PBEsol gives GaY2Si2 (P4/mbm, tetragonal) (remark: doubtful: the k-mesh, or the interpolation on it, may be too coarse) a density of states within about 0.2 eV of the Fermi level of 0.364 states/eV per atom.
PBEsol predicts that ordered In0.5GaAl0.5NSb (Pm, monoclinic) has a density of states within about 0.2 eV of the Fermi level of 0.301 states/eV per atom.
r2SCAN gives La2ZrScGe2 (Immm) (at 4 GPa) a density of states within about 0.2 eV of the Fermi level of 1.167 states/eV per atom.
AM05 predicts that Sc2CH2 (P-3m1) has a density of states within about 0.2 eV of the Fermi level of 0.144 states/eV per atom.
HSE06+D3(BJ) gives SnIrSe4 (C2/m, monoclinic) (-0.8% biaxial strain in the (100) plane) a density of states within about 0.2 eV of the Fermi level of 0.399 states/eV per atom, an energy relative to the unstrained cell of 1.585 meV/atom and a mean in-plane stress, positive in tension of -1.455 GPa.
EV93 predicts that BiAuCa (P6_3mc, hexagonal) (on the lattice of CaAuSb) has a density of states within about 0.2 eV of the Fermi level of 0.124 states/eV per atom.
HSE06 gives Ni2LaPC (Cmcm, orthorhombic) (on the lattice of LaNi2PN) a density of states within about 0.2 eV of the Fermi level of 0.461 states/eV per atom.
TM gives In2Ni3Ge (P6/mmm, hexagonal) (-1.6% biaxial strain in the (11-20) plane) a density of states within about 0.2 eV of the Fermi level of 0.547 states/eV per atom.
TPSS gives AlV2 (I4/mmm, tetragonal) a density of states within about 0.2 eV of the Fermi level of 0.915 states/eV per atom and a mean Fermi velocity of 2.770 10⁵ m/s.
LDA (VWN) predicts that B20 RhGe (P213) (remark: doubtful: the average over energy may be far from the value at the Fermi level itself, and can even change the other way) has a density of states within about 0.2 eV of the Fermi level of 0.265 states/eV per atom.
HSE06 predicts that TiVSi2C4 (P3m1, trigonal) (remark: doubtful: the average over energy may be far from the value at the Fermi level itself, and can even change the other way) has a density of states within about 0.2 eV of the Fermi level of 0.156 states/eV per atom.
LAK gives Au2MoMg (P4/mmm, tetragonal) (on the lattice of MgMoIr2) a density of states within about 0.2 eV of the Fermi level of 0.408 states/eV per atom and a mean Fermi velocity of 5.836 10⁵ m/s.